[DFT-PBEsol] ordered AlAs0.5Sb0.5 [R3m], +2.4% shear strain between [0001] and [1-100] (remark: without LO-TO splitting): highest zone-center phonon = 355 cm-1
[DFT-PBE] Li2TaNbO6 [R3], +3% biaxial strain in the (0001) plane, other dimensions held: mean distance to the nearest neighbour = 1.989 Å, shortest distance from Nb to its first shell of neighbours = 1.914 Å, longest distance from Nb to its first shell of neighbours = 2.163 Å
[DFT (LDA)] HfZrTi2O8 (hafnium zirconium titanium oxide) [P422], -4.5% uniaxial strain along [110]: calculated smallest direct gap = 2.747 eV
[GFN1-xTB (tight binding)] cubic dititanium carbide, +0.5% biaxial strain in the (001) plane: volume = 13 Å³/atom
[DFT-PBE] Fe3Ni2 intermetallic [I4/mmm]: density of states within about 0.2 eV of the Fermi level = 1.407 states/eV per atom, spin polarisation near the Fermi level = -77.93 %, largest spin moment on one atom = 2.825 μB [observed: Fe0.6Ni0.4 (alloy, Fm-3m): ordered moment = 2.44 μB (polycrystal, for Fe, 298 K, disordered, neutron scattering)]
[DFT-PBE] cubic perovskite PbSnO3 [Pm-3m], +2% uniaxial strain along [001] (remark: doubtful): hole mass (harmonic mean over directions) = 1.502 m_e
[DFT-PBE] Fe7Co4Pt3 intermetallic [P4/mmm]: formation energy = -0.1 eV/atom
[SevenNet-l3i5 (machine-learned potential)] Na2Mg2GeSe [Pmm2] (remark: doubtful: it relaxed to a cell whose proportions differ from the given one's by over 8%): formation energy = -0.5 eV/atom